{"compound": "amorphous AlGaO3 on GaN", "method": "r2SCAN", "remark": "a learned potential made the glass", "density ρ of the insulating film [g/cm³]": 3.89, "optical dielectric constant of the insulator": 2.94}
{"compound": "monoclinic MoO2(010)/PbFCl-type LaSF(001) stack", "method": "r2SCAN+rVV10", "remark": "this method failed a lab check: work of separation", "W_sep [J m⁻²]": 1.03}
{"compound": "Pnma CaTiO3(010) on C2/m As2Te3(001)", "method": "r2SCAN+rVV10", "W_sep [J m⁻²]": 0.467, "shortest nearest-neighbour distance across the interface [Å]": 1.78, "interface dipole Δ [eV]": -1.84}
{"compound": "α-BiNbO4(010)/hexagonal MoSe2(0001) stack", "method": "r2SCAN+rVV10", "W_sep [J m⁻²]": 0.262, "shortest nearest-neighbour distance across the interface [Å]": 3.39, "interface dipole Δ [eV]": -0.0326}